First-principles data

Q: What does DFT-r2SCAN give for Sr$_{2}$Ta$_{5}$O$_{9}$ (space group P4/mmm, #123)?
A: The single-crystal elastic constant C11 is 469 GPa, the single-crystal elastic constant C12 is 98.6 GPa, the single-crystal elastic constant C13 is 105 GPa, the single-crystal elastic constant C33 is 368 GPa, the single-crystal elastic constant C44 is 89.7 GPa and the single-crystal elastic constant C66 is 114 GPa.

Task: estimate the DFT-r2SCAN result for La$_{2}$RhGe$_{3}$ (space group Pmm2, #25).
Answer: real part of the relative permittivity at 633 nm 2.7 and imaginary dielectric function ε$_{2}$(633 nm) 20